At the hybrid DFT (HSE06) level, Ge replacing Si in Cu<sub>2</sub>Se<sub>2</sub>SiTe<sub>2</sub>Zn [No. 42] (1-in-4 replacement) shows a calculated largest energy gap near the Fermi level of 0.750 eV and a calculated highest occupied to lowest unoccupied eigenvalue gap of 0.750 eV. According to hybrid DFT (HSE06), Cl replacing F (site 2 of 3) in AuF<sub>6</sub>Sb [No. 2] (1-in-24 replacement) (remark: doubtful: the cell isn't fully relaxed) has a calculated largest energy gap near the Fermi level of 3.390 eV and a calculated highest occupied to lowest unoccupied eigenvalue gap of 3.390 eV. At the mBJ level, Sn substituting for Nb in monoclinic AlNbO4 [C2/m] (25% Sn) (remark: doubtful) shows a calculated largest energy gap near the Fermi level of 3.890 eV. At the hybrid DFT (HSE06) level, Ti substituting for Hf (site 1 of 2) in Hf3ZrO8 [C2/m] (1 in 12) shows a calculated largest energy gap near the Fermi level of 4.614 eV and a calculated highest occupied to lowest unoccupied eigenvalue gap of 4.614 eV. At the hybrid DFT (HSE06) level, a neutral Pb self-interstitial in PbSSeSn [No. 11] (supercell size: 32 atoms) shows a calculated largest energy gap near the Fermi level of 0.351 eV and a calculated highest occupied to lowest unoccupied eigenvalue gap of 0.351 eV. According to DD-r2SCANH, a neutral Te-site vacancy (next to 1 Cd and 3 Mg) in Cd<sub>3</sub>MgSTe<sub>3</sub> [No. 160] (supercell size: 32 atoms) has a calculated largest energy gap near the Fermi level of 1.694 eV and a calculated highest occupied to lowest unoccupied eigenvalue gap of 1.694 eV. At the DFT (r2SCAN) level, Ge replacing Si (site 2 of 2) in LuNbO<sub>8</sub>Si<sub>2</sub> [No. 82] (1-in-8 replacement) shows a calculated largest energy gap near the Fermi level of 3.056 eV and a calculated highest occupied to lowest unoccupied eigenvalue gap of 3.056 eV. At the hybrid DFT (HSE06) level, a neutral interstitial Cu atom in Cs<sub>2</sub>NiPt<sub>2</sub>Se<sub>4</sub> [No. 69] (supercell size: 36 atoms) shows a calculated largest energy gap near the Fermi level of 1.419 eV and a calculated highest occupied to lowest unoccupied eigenvalue gap of 0.000 eV.